With r²SCAN+rVV10, we obtain for Rb2Hg3Sn2S8 (rubidium mercury tin sulfide) in P2_1/c, no. 14 an electron effective mass m_e* at 15° to [101] of 0.39 m_e, an effective electron mass in the b direction of 0.44 m_e and an effective electron mass m*_e (∥ [10−1]) of 0.46 m_e. With r²SCAN+rVV10, we obtain for C13H9ClN4OS in P-1, no. 2 a m_e* at 3° from a of 2.1 m_e and an electron effective mass at 3° from the normal to the ac plane of 32 m_e. With r2SCAN, we obtain for Cu2CrSiS4 in I-42m an in-plane electron effective mass m*_ab of 1.1 m_e and a m_e*[001] of 1.8 m_e. With r2SCAN, we obtain for CsSb4F13 in I-4 an in-plane electron effective mass m*_ab of 1.6 m_e and a m_e*[001] of 4.7 m_e.